Within SevenNet-0 (machine-learned potential), trigonal ordered Ga0.5Al0.5N (P3m1) (P3m1 ordered phase, 38% dissimilar pairs) is found to have an E_f of -0.99 eV/atom.
anti-Ruddlesden-Popper Ba4Sb2O (I4/mmm) was studied in GGA-PBEsol, where its E_f equals -1.68 eV/atom.
monoclinic Sc5AlN6 (C2/m) was studied in GGA-PBEsol, where its E_f equals -1.93 eV/atom.
Within PBE+U, orthorhombic Fe2GeO5 (Cmc2_1) is found to have an E_f of -1.70 eV/atom.
Within SevenNet-0 (machine-learned potential), rhombohedral HgRuP2 (R3m) is found to have an E_f of 0.01 eV/atom.
Within r2SCAN+D3(BJ), tetragonal CdSnO2 (P4mm) is found to have an E_f of -1.15 eV/atom.
Within DFT-LDA, rhombohedral Ge2BiSb3S8 (R3m) is found to have an E_f of -0.46 eV/atom.
Within DFT-LDA, hexagonal AgCu3InBi (P-6m2) (remark: doubtful: it includes the strain energy of another functional's geometry) is found to have an E_f of 0.30 eV/atom.
Within GGA-PBEsol, Hf2ZrTiSe8 (I-42m) is found to have an E_f of -1.01 eV/atom.
Within PET-MAD-S 1.6 (machine-learned potential), In3GaN4 (Cm) is found to have an E_f of -0.22 eV/atom.
Within GGA-PBE, ErCo9Ge2 (I41/amd) is found to have an E_f of -0.16 eV/atom.
Within r²SCAN, hexagonal FeCo2Ni (P-6m2) (remark: doubtful: it includes the strain energy of another functional's geometry) is found to have an E_f of 0.03 eV/atom.